1. SiO2(101) (α-cristobalite, 4.9 single silanols/nm²), reaction O-H* + Si(NMe2)4 → O-Si(NMe2)3* + HNMe2 (first ligand exchange), 1.63 nm² cell: r2SCAN+rVV10 calculated gap of the thin slab with its surface states (before the step) 6.71 eV, calculated gap of the thin slab with its surface states (at the transition state) 4.23 eV
2. surface-fluorinated (-111)-oriented monoclinic HfO2 (fluorine areal density 18.3 nm⁻²), surface Hf atom (bonded to 3 O and 4 F, and to C of the adsorbate; 2.2 Å below the adsorbate-free surface's top heavy atom) beside intact adsorbed InMe3, coverage 0.76 per nm²: r2SCAN ΔSCF on r2SCAN+rVV10 geometries (remark: its lab check passed, but had no case like this; the surface is metastable, as it has a lower form; partly dissociated, with a bond stretched by over 18%; at best metastable, as a reacted form is lower; a bond of the surface opens; less sure for a transition metal in a compound) core-level Hf 4f7/2 binding-energy shift (relative to the substrate's own line) 0.47 eV, initial-state part of the Hf 4f7/2 shift (relative to the substrate's own line) 0.42 eV, final-state (screening) part of the Hf 4f7/2 shift (relative to the substrate's own line) 0.05 eV